Simulation summary

LiBeAs in F-43m, No. 216 / r²SCAN+rVV10 / E_f: -0.5 eV per atom
NaHfI5 in C2/m, No. 12 / r2SCAN meta-GGA / E_f: -1.2 eV per atom
Na2Pd2PtS4 in Immm, No. 71 / r²SCAN+rVV10 / E_f: -0.8 eV per atom
TbMg3 in Fm-3m / GGA-PBE / E_f: -0.1 eV per atom